Calculated properties

Formula, Space group, System, Theory, Remark, Result, expt.
C4F6, R-3m, -, LDA, doubtful, electron effective mass 4.59 electron masses, -
Sb3 Si1, "R-3m, rhombohedral", -, MS2, -, volume 26.8 Å³ per atom, -
Ga5N2P2As, Imm2, -, GGA-PBEsol, -, volume 16.6 Å³ per atom, -
Hf5 S1 Se3, "Cm, monoclinic", -, LDA, -, theoretical band gap 0.00 eV, -
CdAlInS2Te2, C2, -, AM05, -, electron effective mass 0.18 electron masses, -
Ni1 Sb2 W1, "P63/mmc, hexagonal", -, HSE12s, -, lowest optical phonon at the zone centre (negative if imaginary) 72.11 cm⁻¹, -
Pb2Si2CGe3, Cmm2, -, LDA, -, density of states within about 0.2 eV of the Fermi level 0.364 states/eV per atom, -
Nb2 Pt2 Se5 Te3, "P3m1, trigonal", in the Ti2Pt2Se5Te3 lattice, OFR2, "doubtful: the average over energy may be far from the value at the Fermi level itself, and can even change the other way", density of states within about 0.4 eV of the Fermi level 0.532 states/eV per atom, -
Zn2BeCd3Se6, P3m1, -, PET-MAD-S 1.6 (machine-learned potential), -, bulk modulus 54 GPa, -
SiCl3, R-3, +2.25% shear strain between [1-100] and [11-20], HSE06+D3, "doubtful: the k-points may have missed a band edge, or a crossing of bands", theoretical smallest direct gap 6.590 eV, -
InB3NP3, Pm, -, LDA, -, density of states within about 0.2 eV of the Fermi level 0.210 states/eV per atom, -
Hf1 Sb1 Sr1, "I4/mmm, tetragonal", -, GGA-PBEsol, -, volume 28.3 Å³ per atom, -
Br6 Ca1 La1 Na1, "P3, trigonal", in the NaPbLaBr6 lattice, HSE, -, theoretical band gap 5.14 eV, -
B2 RhTi, "Pm-3m, cubic", -, HSE, -, theoretical band gap 0.00 eV, "RhTi (phase not stated): band gap = 0 eV (a metal, no gap)"
C12H10Cl2ZnN2O4, "P-1, triclinic", -, DD-RSH-CAM, -, theoretical band gap 5.85 eV, -
Co5 Ir1, "P-62m, hexagonal", -, LDA, -, magnetic moment 1.09 μB per atom, -